Computed values

Lu6In5SbO18 in Cm; r2SCANh; enthalpy of formation: -2.76 eV/atom
CoPd6Cu in Fm-3m; r²SCAN; crystal density: 11.12 g/cm³; formation energy ΔEcp relative to the most competing phases: 30 meV atom⁻¹; atomisation energy per atom: 4.17 eV/atom; DOS(EF): 1.13 per eV per atom
F6GaMo in R-3, no. 148; r2SCAN+U; enthalpy of formation: -2.86 eV/atom
Pt2Cu5Ge in Pbam; r²SCAN; crystal density: 12.57 g/cm³; formation energy ΔEcp relative to the most competing phases: 15 meV atom⁻¹; atomisation energy per atom: 4.52 eV/atom; DOS(EF): 0.36 per eV per atom
GaAlBi2 in I-42d; r2SCAN+rVV10 (remark: 69% if the elements aren't told apart); largest {hkl} Wulff area fraction: 54 %
ZrTi2N in Cmmm, (100) surface; RPBE; H adsorption energy (RPBE): -1.05 eV; RPBE-calculated adsorption energy E_ads for OH: -2.085 eV; RPBE adsorption energy of H relative to that of OH: 1.04 eV
HfS4Sc2 in Cmmm, no. 65; r2SCAN+rVV10; computed band gap: 0.00 eV
G-phase Al16Co7Hf6, non-spin-polarized; r²SCAN; crystal density: 7.54 g/cm³; atomisation energy per atom: 4.96 eV/atom; DOS(EF): 0.879 per eV per atom
Mg3ZnN in Pm-3m, (100) surface; RPBE; N adsorption energy (RPBE): -0.41 eV
spinel Lu2MgSe4; derived from HSE06, and from the study of doping limits (r2SCAN+rVV10, against HSE06's band edges); energy difference between the n-type and p-type doping limits: 2.77 eV
Ag2BeS4Sn in I-4, no. 82; r2SCAN+rVV10; rigidity modulus: 18 GPa; modulus of elasticity: 50 GPa
HgIn4As4Se in R3m; HSE06; computed band gap: 0.30 eV
Si4Ti5 in Pnma, no. 62, (120)-oriented surface; GGA-PBEsol; E_vac − EF: 4.05 eV
Al2C3N6 in R-3c, no. 167; the study of doping limits (r2SCAN+rVV10, against HSE06's band edges); CBM energy minus n-type Fermi-level pinning energy: 0.47 eV; p-type Fermi-level pinning energy above the valence-band maximum: 1.01 eV; larger of the n-type and p-type doping limits: 1.01 eV
W2C in P-31m; r²SCAN; {0001} Wulff area fraction: 7.6 %
AsSSi in P-1, no. 2; the study of doping limits (r2SCAN+rVV10, against HSE06's band edges); CBM energy minus n-type Fermi-level pinning energy: 0.17 eV; p-type Fermi-level pinning energy above the valence-band maximum: -0.37 eV